First-principles data

Calculations on Zn on Al's site next to a vacancy of N in wurtzite AlN in P63mc (charge -2, atom: N with 3 Al at 1.83 to 1.86 Å and 1 Zn at 2.08 Å, 2.1 Å from the defect) with r²SCAN ΔSCF (remark: such values missed their lab check) yield a N 1s core-electron binding energy shift (ΔCEBE) relative to the pristine lattice of -1.78 eV, an initial-state N 1s binding-energy shift with respect to the pristine crystal of -1.46 eV and a final-state term of the N 1s CLS (referenced to the defect-free bulk) of -0.32 eV.

Calculations on diffusion of Ti-site Ni via Ti vacancies in TiN (path: the lowest for long-range travel) with GGA-PBEsol (remark: not checked against measurements) yield a diffusion energy barrier of 2.66 eV, an activation volume for migration (positive when the barrier increases with pressure) of 5.1 Å³, a strain derivative of the migration barrier for biaxial strain in the (001) plane (tensile positive), minimum over orientations of -218 meV/%, a rate of change of the diffusion barrier with equibiaxial tensile strain in the (001) plane, highest value over orientations of -106 meV/%, a lowest (signed) strain coefficient of the migration energy among orientations, under uniaxial tension along [100] of -103 meV/% and a max. dE_m/dε over orientations (uniaxial stress ∥ [100], tensile ε > 0) of -10 meV/%.

With RPBE//rev-vdW-DF2, we obtain for the bond-breaking step that turns adsorbed AlH(CH₃)₂F into adsorbed Al(CH₃)₂F plus hydrogen adatom on Al/Ru-terminated RuAl(110) (remark: this method puts whole depositions too far uphill) a reaction energy relative to isolated adsorbed species, without coadsorbate interactions of -0.63 eV.

With PBEsol at r²SCAN's lattice, we obtain for the B_Ga–Nᵢ center in GaN (charge +3, Cs symmetry, local vibrational mode: the 3rd highest of 13) a harmonic frequency of 1162 cm⁻¹.

With TASK on r²SCAN geometries, we obtain for GaAlAs2 (P-4m2) with Si on 3.12% of the As sites (6.8×10²⁰ cm⁻³) (ordered alloy, periodic array of neutral dopants, at the undoped r2SCAN lattice, no spin-orbit coupling) (remark: the same calculation in HSE06 missed its lab check) an optical effective mass along c of the undoped host in the rigid-band approximation at the same hole concentration of 0.475 m0 and a hole optical effective mass perpendicular to c from the rigid bands of the pristine host at equal carrier density of 0.480 m0.

With DD-RSH-CAM, we obtain for Ba on Al's site in Al2SbAs in P-4m2 (an ordered alloy) (remark: this method missed its lab check on levels) a 0–0 transition energy for electron capture starting from charge state 0 of 0.80 eV, a Franck–Condon shift for electron capture at charge 0 of 0.31 eV, an avg. phonon energy (e⁻ capture at q = 0) of 21 meV, a classical electron capture barrier for charge state 0 of 0.19 eV, a PL peak position for radiative electron capture by the 0 charge state of 0.49 eV and a photoluminescence linewidth at 300 K for recombination of a conduction-band electron with the defect in charge state 0 of 0.31 eV.

Calculations on the band of the bend of OH bonded to Si (mixed with the Si-O stretch of OH bonded to Si; 2 modes per cell) at the reacting site before the step O-SiMe3* + InMe3 → O-InMe2* + SiMe4 (earlier: SiMe3(NMe2) binds at O-H and loses NMe2 as HNMe2) on α-cristobalite SiO2(101) with 4.9 single silanols per nm² (1.6 nm² cell) with r²SCAN+rVV10 (remark: not checked against measurements) yield a surface-normal component of the infrared intensity per cell of 240 km/mol.

With r²SCAN ΔSCF on HSE06 geometries, we obtain for an O atom (bonded to 1 Si at 1.61 Å and 1 Zr at 2.04 Å with an angle of 104°; 4.4 Å from the defect's centre; 0.3 Å into the amorphous SiO2 from the interface) at an O vacancy with 2 Al in place of Zr and Hf beside it (charge -2; 0.8 Å into the orthorhombic Hf0.5Zr0.5O2 from the interface) in a stack of orthorhombic Hf0.5Zr0.5O2(100) on amorphous SiO2 (remark: atoms' shifts narrowly missed their lab check; one small model of the interface; the alloy is an ordered stand-in; includes a wider rearrangement of the stack; atoms move off their sites; includes this model's interface dipole) an O 1s core-level binding-energy shift relative to the mean line inside the defect-free orthorhombic Hf₀.₅Zr₀.₅O₂ of -0.57 eV.

Calculations on acid attack by aqueous H₃O⁺ on the silicon nitride model cluster SiF₃-NHSiH₃ with hydrolysis of its Si–N bond (cluster-continuum, 1 added explicit waters, etchant at 1 M, addition–elimination via an adduct) with ωB97M-V/SMD//B3LYP-D4 (remark: this method missed its lab check; with so few waters the separated reactants lie too high, so the etchant seems too reactive) yield an electronic energy of the post-reaction complex with respect to the separated reactants of -102.3 kJ mol⁻¹.

With RPBE on rescaled r²SCAN geometries, we obtain for the Ru_Al-H_i pair in Al in Fm3̄m (108-site cell, d_pair = 3.33 Å, 2 host neighbors in common, CN(H–Al) = 4) (remark: not checked against measurements) a binding energy Eb (positive values indicate an attractive interaction) of 0.067 eV.

Calculations on an In atom (bonded to 5 O; 2.89 Å from the defect) at interstitial H (charge -1; as H on metal; nearest metals In at 1.8 Å, In at 1.9 Å, In at 2.9 Å, In at 3.0 Å and Ga at 3.7 Å) in In-Ga-O in the amorphous phase (In:Ga at. ratio 2:1) with r²SCAN (remark: such values missed their lab check, which had only other elements; a learned potential made the glass; usually not the lowest form at this charge; the sign means little, as η is near 1) yield a C_Q (e²qQ/h) of ¹¹⁵In of -335 MHz and an asymmetry parameter η of the electric field gradient tensor of 0.92.

Calculations on carbon occupying interstitial sites at the (101) twin boundary of MnP-structured NiSi (segregant areal density 0.99 nm^-2) with LAK + Landauer transport (remark: the same calculation in r2SCAN missed its lab check on pure metals' clean boundaries; a lower structure may exist; may not be converged) yield a solute-induced increase in specific grain boundary resistance of 0.4 fΩ m², an area-specific resistance of 2.15 fΩ m², a mean electron reflectance of 57.1 % and a Landauer conductance per unit area of 0.2654 ×10¹⁵ S/m².

With ωB97M-V/SMD//B3LYP-D4, we obtain for Si–O bond cleavage in Si(OSiH₃)₂F-OSiH₃ (a cluster model of SiO₂) by H₂SO₄ in aqueous solution (3 extra explicit H2O, [preassociated etchant] = 1 M, associative mechanism) (remark: this method missed its lab check) a gas-phase electronic contribution to the activation free energy at 25 °C of -120.9 kJ mol⁻¹ and a continuum solvation contribution to ΔG‡ at 25 °C of 117.9 kJ mol⁻¹.

Calculations on KTaO₃ in Pm3̄m (cubic perovskite, uniaxial tension along [110], lateral stresses relaxed) with r²SCAN (remark: run without spin, though a magnetic state lies lower at the highest stress; past the first instability in r2SCAN) yield a relative change in volume ΔV/V0 under 1% tensile strain of 0.5 %, a relative change in volume ΔV/V0 under 2.5% tensile strain of 1.2 %, a relative change in volume ΔV/V0 under 5% tensile strain of 2.5 %, a relative change in volume ΔV/V0 under 7.5% tensile strain of 3.9 %, a relative change in volume ΔV/V0 under 10% tensile strain of 5.3 % and a relative change in volume ΔV/V0 under 12.5% tensile strain of 6.9 %.

Calculations on the etch step (*Ge)(*Si)Ge(OH)2 + H2O(g) + H2O(g) → (*Si)Ge(OH)3 + *GeH + H2O(g) (H2O breaking the Ge-Ge back bond, with a second H2O as the proton's relay; once the site has reacted with 1 H2O) on Si₀.₅Ge₀.₅(100)-(2×1):H (one H per dimer atom) (Ge centre, initial d(Ge–O) = 1.79, 1.80 Å, d(Ge–Si) = 2.40 Å, d(Ge–Ge) = 2.44 Å, breaking the bond initially 2.44 Å long, 1.22 nm² cell) with RPBE//r²SCAN+rVV10 (remark: not checked against measurements; one random arrangement of the alloy) yield a pre-reaction coadsorption energy of the two molecules (negative values indicate binding) of -0.41 eV, an overall reaction energy (isolated reactants to isolated products) of 0.75 eV, an adsorbed product complex energy with respect to the isolated reactants of 0.61 eV and an energy required to desorb the volatile reaction product of 0.15 eV.

Calculations on Ge on La's site next to interstitial H in hexagonal La2O3 in P-3m1 (charge +1, spin 1/2, about Cs symmetry, nucleus: La with 7 O at 2.34 to 2.66 Å, 3.45 Å from the atom with the most spin) with HSE (remark: this charge is never the stable one) yield an atomic spin population (Voronoi partitioning) of 0.004 electrons, a d-orbital spin population in the atom's PAW sphere of 0.002 electrons and a f-projected spin magnetization within the atom's PAW sphere of 0.001 electrons.